Within transition-state theory on optB88-vdW//r²SCAN+rVV10, the reaction [C4H9S]* + MoO2Cl2 → Cl* + [C4H9S]MoO2Cl at a full inhibitor layer of butanethiol (bound by BuSH → C4H9S* + ½ H2; 5.6 per nm²) on bare TiN(100) (1.78 nm² cell, gas at 10 Pa) (remark: not checked against measurements; from a constrained structure, not a true saddle; the reference layer relaxed to a lower form; the top may be a constrained point on the way into the layer; with estimated vibrations) is found to have an Arrhenius activation energy of the reaction from the adsorbed state at 400 °C of 1.52 eV, a log10 k_fwd (k_fwd in s⁻¹, adsorbed reactant) at 400 °C of 0.8 and a log10 of the reaction probability per surface collision at 400 °C of -13.4. Mo(CO)6 adsorbed on hydroxylated monoclinic HfO2(-111), with 2.3 terminal OH and 2.3 bridging OH per nm² (1.31 nm² cell, gas at 10 Pa) was studied in transition-state theory on HSE06-D3(BJ)//r²SCAN+rVV10 (remark: not checked against measurements), where its log10(θ) at adsorption-desorption equilibrium for the intact molecule, 250 °C, reactions ignored equals -5.1. The reaction Si-H* + Hf(NEtMe)4 → Si-Hf(NEtMe)3* + HNEtMe (Hf(NEtMe)4 = tetrakis(ethylmethylamido)hafnium) on Si0.5Ge0.5(100)-(2×1) with the dangling bond of each dimer atom saturated by one H (1.22 nm² cell) was studied in r²SCAN+rVV10 (remark: not checked against measurements; one random arrangement of the alloy), where its ΔE_rxn (separated reactants → adsorbed products) equals -0.56 eV, its ΔE_rxn (separated reactants → separated products) equals -0.16 eV, its annealed-surface reaction energy, separated reactants to separated products equals -0.28 eV and its product desorption energy equals 0.40 eV. Tricarbonyl(cycloheptatriene)molybdenum adsorbed on a full inhibitor layer of butanal (bound by butanal → C4H7O* + ½ H2; 4.0 per nm²), less one molecule per cell, on W(110) (clean surface) (1.48 nm² cell) was studied in r²SCAN+rVV10 (remark: the adsorbed molecule has taken so much charge that it has all but reacted; the inhibitors move aside, over an unknown barrier), where its closest approach of the molecule's Mo to any surface W atom equals 2.79 Å, its closest approach of the molecule's O to any surface W atom equals 2.03 Å, its closest approach of the molecule's C to any surface W atom equals 2.15 Å, its height of the precursor's Mo relative to the undisturbed layer's topmost non-H atom equals -2.1 Å and its net Bader charge of the adsorbed molecule equals -3.04 e.